Calculated properties

| compound | space group | method | result |
|---|---|---|---|
| CdCl2-type NiCl2 | - | r²SCAN+U+rVV10 | dNN(Ni–Cl) 2.40 angstrom |
| triclinic ordered Ge0.3125Si0.6875 | P1 | DFT (r2SCAN) | frequency of the most intense Raman mode 497 cm^-1; area percentage of the strongest Raman peak 11; absolute Raman efficiency of the dominant peak 1100 ×10⁻⁹ per cm per sr; differential Raman cross section per unit volume summed over all lines 11000 ×10⁻⁹ per cm per sr; average electronic dielectric constant 12.61 |
| hexagonal La3CoAlS7 | P63 | DFT (r2SCAN) | rms thermal displacement of La atoms parallel to c at 298 K 0.103 angstrom; rms vibrational amplitude of lanthanum in a direction perpendicular to c at 298 K 0.090 angstrom; rms thermal displacement of Co atoms parallel to c at 298 K 0.111 angstrom; rms vibrational amplitude of cobalt in a direction perpendicular to c at 298 K 0.111 angstrom; rms thermal displacement of Al atoms parallel to c at 298 K 0.081 angstrom; rms vibrational amplitude of aluminum in a direction perpendicular to c at 298 K 0.097 angstrom |
| monoclinic SrSb2O4 | C2/m | r²SCAN+rVV10 | average phonon frequency of the Sr atoms 140 cm^-1; average phonon frequency of the Sb atoms 163 cm^-1; average phonon frequency of the O atoms 399 cm^-1 |